DFT results

As₂Te₃ (space group #161), start: HSE06 / G0W0 from HSE06 (with r²SCAN's spin-orbit coupling added) / least direct gap by G0W0 from HSE06 with spin-orbit coupling: 1.74 eV / excess of the least direct gap over the band gap by G0W0 from HSE06 with spin-orbit coupling: 0.14 eV